Computed values

Within r2SCAN+rVV10, NbC(100) (Fm-3m) on Ba<sub>2</sub>ZnBi<sub>2</sub>(010) (Ibam) is found to have a shortest distance across of 3.12 Å and an interface dipole of 0.87 eV.
Hf<sub>3</sub>AlN(010) (Cmcm) on Ba<sub>2</sub>TiSi<sub>2</sub>O<sub>8</sub>(100) (P4bm) was studied in r2SCAN+rVV10, where its shortest distance across equals 2.01 Å and its interface dipole equals 1.66 eV.
YGa<sub>2</sub>(0001) (P6/mmm) on InAs(111)A (F-43m) was studied in r2SCAN+rVV10, where its shortest distance across equals 2.66 Å and its interface dipole equals -1.09 eV.
RuO<sub>2</sub>(100) (P4<sub>2</sub>/mnm) on Ba<sub>2</sub>ZnN<sub>2</sub>(001) (I4/mmm) was studied in r2SCAN+rVV10, where its shortest distance across equals 2.54 Å and its interface dipole equals 4.07 eV.
Al(100) (Fm-3m) on Li<sub>2</sub>PdO<sub>2</sub>(011) (Immm) was studied in r2SCAN+rVV10, where its shortest distance across equals 1.80 Å and its interface dipole equals 1.51 eV.
ScSi(111) (Cmcm) on ZrS<sub>2</sub>(0001) (P-3m1) was studied in r2SCAN+rVV10, where its shortest distance across equals 2.43 Å and its interface dipole equals -1.26 eV.
Within r2SCAN+rVV10, Pnnm NiSb2(110) on Pmc21 InGaN2(010) [wurtzite (10-10)] is found to have a shortest distance across of 2.01 Å and an interface dipole of 0.40 eV.
ZrIr<sub>3</sub>(100) (Pm-3m) on Ca<sub>4</sub>P<sub>2</sub>O(001) (I4/mmm) was studied in r2SCAN+rVV10, where its shortest distance across equals 2.46 Å and its interface dipole equals 2.98 eV.
Fe<sub>3</sub>Al(110) (Fm-3m) on MgTe<sub>2</sub>(110) (Pa-3) was studied in r2SCAN+rVV10, where its shortest distance across equals 2.52 Å and its interface dipole equals 0.46 eV.
Within r2SCAN+rVV10, ScAs(100) (Fm-3m) on NaCl(100) (Fm-3m) is found to have a shortest distance across of 2.84 Å and an interface dipole of 1.66 eV.
Pa(110) (I4/mmm) on CrI<sub>3</sub>(0001) (R-3) was studied in r2SCAN+rVV10, where its shortest distance across equals 3.12 Å and its interface dipole equals -1.63 eV.
Within r2SCAN+rVV10, Ni(110) (Fm-3m) on GeO<sub>2</sub>(100) (P4<sub>2</sub>/mnm) is found to have a shortest distance across of 1.89 Å and an interface dipole of -2.29 eV.
Fm-3m ScN(100) on Fd-3m Si(111) was studied in r2SCAN+rVV10, where its shortest distance across equals 1.79 Å.
ErMg(110) (Pm-3m) on ZnSnSb<sub>2</sub>(110) (I-42d) was studied in r2SCAN+rVV10, where its shortest distance across equals 2.69 Å and its interface dipole equals -0.56 eV.
Zr<sub>3</sub>O(10-11) (R-3c) on LaScO<sub>3</sub>(100) (Pnma) was studied in r2SCAN+rVV10, where its shortest distance across equals 2.08 Å and its interface dipole equals 1.14 eV.
WN(0001) (P-6m2) on SiO<sub>2</sub>(01-11) (P3<sub>2</sub>21) was studied in r2SCAN+rVV10, where its shortest distance across equals 1.96 Å and its interface dipole equals 0.74 eV.